{"formula": "cubic LiSrHfNbO6", "sg": "F-43m", "xc": "SOGGA11", "mean atomic volume [Å3/atom]": 13.2}
{"formula": "rhombohedral CdAl4P4S", "sg": "R3m", "xc": "hybrid DFT (HSE06)", "mean atomic volume [Å3/atom]": 21.2}